hexagonal CaCuBi (space group P63/mmc), cell and coordinates from the r²SCAN meta-GGA
functional: r²SCAN
remark: without dispersion, so weakly bound layers or chains may lie too far apart; its Fermi surface is small, so slight doping could change this greatly; it has a gap, or nearly one, in some functional, so may be no metal
areal ballistic conductance for transport normal to the (0001) plane: 0.00648 ×10¹⁵ S/m²
areal ballistic conductance for transport normal to the (10-10) plane: 0.0148 ×10¹⁵ S/m²
areal ballistic conductance for transport normal to the (11-20) plane: 0.0150 ×10¹⁵ S/m²
areal ballistic conductance for transport normal to the (10-11) plane: 0.0137 ×10¹⁵ S/m²

the reaction CH2CHCHCH2O* → CH2CHCHCH2* + O* on Ru(10-11)
functional: rev-vdW-DF2
remark: not checked against measurements
energy change of the surface reaction, each species adsorbed on its own: -0.82 eV

Fd-3m Ge_(1−x)As_x with x = 0.463% (2.0×10²⁰ substitutional As atoms per cm³), periodic charge-neutral doping, pristine r2SCAN lattice constants, SOC not included, using the L-valley conduction band edge
functional: TASK on r2SCAN geometries
remark: not checked against measurements; the sampled k-points may miss some valleys
electron Fermi energy referenced to the conduction band edge: 0.186 eV

non-crystalline In–Ga–Zn oxide with [In]:[Ga]:[Zn] = 1:2:1, In atom (bonded to 5 O; 2.77 Å from the defect) at interstitial H (charge +1; as a hydroxyl; nearest metals Zn at 2.4 Å, Ga at 2.4 Å, In at 2.4 Å, Ga at 2.8 Å and In at 2.8 Å)
functional: HSE06 on r2SCAN geometries
remark: such values missed their lab check, which had only other elements; a learned potential made the glass
quadrupole coupling constant C_Q of ¹¹⁵In: -175 MHz

4H-SiC (000-1) surface with all dangling bonds capped by H, reaction SiCl2(g) + H* → SiHCl2* (insertion in a surface bond) at a surface C atom, periodic surface cell, 0.98 nm²
functional: r2SCAN+rVV10
remark: not checked against measurements
Ea from the adsorbed state: 1.69 eV
saddle-point energy relative to the separated reactants: 1.34 eV
energy barrier of the reverse step: 3.41 eV
ΔE‡_overall, largest rise from any state to a subsequent one: 1.69 eV

reaction of H2O2 with Ga(OH)2(SbH2)(H2O) in water to give H2O and Ga(OH)2(OSbH2)(H2O), non-ionized species at 1 mol·L⁻¹ in pure water, solvent not modeled explicitly
functional: LC-ωPBE-D3(BJ)/SMD//B3LYP-D4
remark: checked against only a few measurements
ΔrG(25 °C): -346.4 kJ mol⁻¹

regular O atom near the interface of amorphous Al2O3 on β-Ga2O3(-201), 1.0 Å into the amorphous Al2O3 from interface 2, total charge +1, reaction: O-H → H on another O, sought towards the channel's middle
functional: HSE06
remark: one path at one site in one model; not checked against measurements
forward energy barrier: 0.81 eV
ETS − EFS: 0.51 eV
reaction energy (negative = exothermic): 0.30 eV

amorphous Si3N4 surface with 4.3 NH2 nm⁻² and 4.3 NH nm⁻², reaction C6H5S* + H2 → PhSH + H* at a full inhibitor layer of benzenethiol (bound by PhSH + NH2* → C6H5S* + NH3; 3.4 per nm²), simulation cell cross-section 1.16 nm²
functional: HSE06-D3(BJ)//r2SCAN+rVV10
remark: r2SCAN+rVV10 missed its lab check on layers' densities and losses; its edge-sharing tetrahedra may be unusually reactive; one patch of a glass that a learned potential made; the slab has a lower form
activation barrier relative to the adsorbed state: 2.28 eV
ETS − E(separated reactants): 2.20 eV
reaction energy to the adsorbed products, relative to the separated reactants: 0.33 eV
reaction energy including product desorption, relative to the separated reactants: 1.18 eV
gaseous product desorption energy: 0.86 eV

CH3NH2* on Al-terminated Al3Ti(110)
functional: detailed balance with unit sticking on RPBE//rev-vdW-DF2
remark: the same calculation in rev-vdW-DF2 missed its lab check on binding energies
log10 k_des(200 °C) in s⁻¹: 11.3
log10 k_des(300 °C) in s⁻¹: 12.1
log10 k_des(400 °C) in s⁻¹: 12.7

2H-WSe2 (space group P63/mmc), Cd on W's site
functional: DD-RSH-CAM
q_min (lowest stable charge state): -2 e

2×1-reconstructed Si(001), otherwise Cl-terminated, reaction SiH2Cl2(g) → SiHCl2* + H* (dissociative adsorption) at the two atoms of one dimer (bare Si and bare Si), periodic surface cell, 2.36 nm²
functional: HSE06-D3(BJ)//r2SCAN+rVV10 with a CCSD(T) cluster correction
remark: r2SCAN+rVV10 missed its lab check on barriers
Ea from the adsorbed state: 0.52 eV
saddle-point energy relative to the separated reactants: -0.15 eV
energy barrier of the reverse step: 2.17 eV
ΔE‡_overall, largest rise from any state to a subsequent one: 0.52 eV

ScF3(100) slab at its fivefold-coordinated site, ligand transfer F* + HCl → Cl* + HF, which hands Cl to a top Sc atom (originally bonded to 5 F), 1.62 nm^2 surface supercell
functional: HSE06-D3(BJ)//r2SCAN+rVV10
remark: not checked against measurements
reaction energy at infinite separation of both reactants and products: 0.04 eV
reaction energy from the separated reactants to the adsorbed products, before desorption: -0.48 eV
energy change on desorption of the gaseous product: 0.52 eV